Calculated properties

## cubic BaO3Zr
HISS results
average electron effective mass: 0.49 m_e

## tetragonal BCFeHf (P4/nmm)
PBEsol results
remark: not the ground state
volume: 10.3 Å^3/atom

## monoclinic AgAuK2Te2 (C2/m)
PBEsol results
Ag-site bond length averaged over the 4 nearest neighbours: 2.698 angstrom

## tetragonal CrSi2 (P4/mmm)
LDA results
remark: not the ground state
magnetic moment per atom: 0.33 μ_B/atom